Simulation summary

compound, space group, system, theory, valence band maximum below the vacuum level [eV]
BN, F-43m, "(110) surface, 6.4 Å film", HSE03, 7.33